{"formula": "BaZnB2O5", "sg": "C2", "xc": "r2SCAN", "optical permittivity ε_opt": 2.87, "frequency of the softest optical mode at the Brillouin-zone center [cm^-1]": 102, "max. Gamma-point phonon frequency (incl. LO/TO splitting) [cm^-1]": 1472, "average frequency of the IR-active modes [cm^-1]": 157}
{"formula": "inverse perovskite BaLiF3", "xc": "r2SCAN", "optical permittivity ε_opt": 2.50, "frequency of the lowest-lying optical mode [cm^-1]": 138, "max. Gamma-point phonon frequency (incl. LO/TO splitting) [cm^-1]": 501, "ν(Li) for oscillation in unison with its own images [cm^-1]": 390}
{"formula": "YNa3Cl6", "sg": "No. 148", "xc": "r2SCAN", "optical permittivity ε_opt": 2.54}
{"formula": "KMg2F5", "sg": "P-62m", "xc": "r2SCAN", "optical permittivity ε_opt": 1.89, "frequency of the lowest-lying optical mode [cm^-1]": 89, "max. Gamma-point phonon frequency (incl. LO/TO splitting) [cm^-1]": 651, "inverse effective dielectric constant (1/ε∞ − 1/ε_0)": 0.374}